First-principles data

When HfZr2SnO8 [P-1] is calculated with PBEsol, the average electron effective mass is 0.55 m_0. We ran PET-OMat-S (machine-learned potential) on monoclinic PdNiGeSi [Pm, #6] and found that its volume per atom is 14.4 Å^3/atom. We ran PBE+D3(BJ) on a neutral Se monovacancy (V_Se) in rhombohedral Ga₄TeSeS₂ [R3m, #160] (32-atom simulation cell, with respect to the elemental phases) and found that its E_f is 2.88 eV. We ran PBE on a neutral In-on-Sb antisite (next to 4 In) in In4GaSb5 [I-4] (30-atom cell) and found that its computed electronic gap between occupied and empty levels is 0.000 eV. We ran GFN1-xTB (tight binding) on cubic ordered Al₀.₇₅In₀.₂₅P [P4̄3m, #215] and found that its incompressibility is 69 GPa. We ran LDA on a (010)-oriented surface of monoclinic Si₂GeN₄ [P2₁/m, #11] (film thickness 7.4 Å) and found that its surface formation energy is 2.86 J/m2. When a (110)-oriented surface of orthorhombic IrSbS [Pmn2₁, #31] (film thickness 12.1 Å) is calculated with PBE0@PBE, the computed E_g^dir is 1.442 eV. We ran r2SCAN on Pt4GeSi [Cmmm] and found that its lattice parameter a is 5.609 Å, its cell parameter along the b axis is 6.092 Å and its cell parameter along the c axis is 5.630 Å. When a neutral Ti vacancy in Ti3O [P-31c] (48-atom cell) is calculated with r2SCAN, the avg. 1NN radial relaxation around the defect (+ outward, − inward) is 0.083 Å and the maximum displacement of a host atom from its unrelaxed position is 0.094 Å. We ran PBE on the (10-10) surface of HfNi2Sb [P63/mmc] (11.0 Å film) and found that its mean nearest-neighbor separation is 2.511 Å, its separation of the film's two opposite outermost atomic planes is 9.391 Å and its minimum nearest-neighbour distance is 2.364 Å. We ran PBEsol+D3(BJ)-ATM on Al3GaN4 [P-43m] and found that its largest normal-mode wavenumber at the simulation cell's Brillouin-zone center is 712.6 cm^-1 and its mixing energy relative to AlN and GaN in the F4̄3m structure is 0.510 meV/atom. We ran PBE on trigonal HgAs₂O₆ [P3̄1m, #162] (remark: doubtful) and found that its static ε_r is 14.6.